Be3Zn3Te4Se2 (P1) | MACE-MPA-0 (machine-learned potential) | bulk modulus 59 GPa
SnHfSSe3 (Cm) | r2SCAN+D3(BJ) | volume 24.9 Å³ per atom
KNaTe (P-62m, #189) | DD-RSH-CAM | calculated smallest direct gap 2.373 eV
Ag2SrP2 (I4/mmm, #139) | PBEsol (remark: without LO-TO splitting) | highest zone-center phonon frequency 346 cm⁻¹
Ba2ZnO2Br2 (C2/m) | rVV10 | mean electron effective mass 0.37 electron masses
Zn2Sr3Ca (P4mm, #99) | r2SCAN | density of states within about 0.2 eV of the Fermi level 0.813 states/eV per atom | Drude plasma energy (mean over directions) 3.632 eV | Drude plasma energy (in the basal plane) 3.702 eV | Drude plasma energy (along c) 3.489 eV | resistivity times mean free path, ρλ (mean over directions) 20.45 10⁻¹⁶ Ω m² | resistivity times mean free path, ρλ (in the basal plane) 19.29 10⁻¹⁶ Ω m²
Ir2RbAs2 (I4/mmm, #139) | PET-MAD-S 1.6 (machine-learned potential) | formation energy -0.55 eV per atom
ZnTiN2 (I-42d) | PET-OMat-S (machine-learned potential) (remark: without LO-TO splitting) | highest zone-center phonon frequency 740 cm⁻¹